When CsGaGe28P4 (F-43m) (temperature: 300) is calculated with derived from AMSET without the carriers' screening of phonons (r2SCAN's bands fitted to HSE06's, with spin-orbit coupling), and from the phonons' Boltzmann equation (r2SCAN), the peak dimensionless figure of merit for electron carriers at 300 K with the calculated phonon thermal conductivity κ<sub>ph</sub> is 0.18.
We ran derived from AMSET without the carriers' screening of phonons (r2SCAN's bands fitted to HSE06's, with spin-orbit coupling), and from the phonons' Boltzmann equation (r2SCAN+rVV10) on CuZnAuSiTe<sub>4</sub> (I-4, No. 82) (temperature: 300) and found that its peak dimensionless figure of merit for electron carriers at 300 K with the calculated phonon thermal conductivity κ<sub>ph</sub> is 0.36.